{"compound": "aqueous-phase [Mn(CH2N5)(OH)(H2O)4]", "system": "distorted octahedral, sextet, ligand bound by 1 ring N; ligand, in any protonation state: 5-aminotetrazolate", "method": "B3LYP-D4/C-PCM with no outer waters", "oxygen–hydrogen bond length for the most positive hydrogen [Å]": 0.970, "vibrational zero-point energy [kJ mol⁻¹]": 424.1, "CN of Mn": 6}
{"compound": "aqueous species Mo(C2H6O7P2)(H2O)4⁺", "system": "octahedral, quartet, ligand bound by 2 phosphoryl O, protonated at alcohol O and phosphoryl O ×2; ligand, in any protonation state: 1-hydroxyethane-1,1-diphosphonate", "method": "B3LYP-D4/C-PCM with no outer waters", "oxygen–hydrogen bond length for the most positive hydrogen [Å]": 0.973, "vibrational zero-point energy [kJ mol⁻¹]": 548.2, "CN of Mo": 6}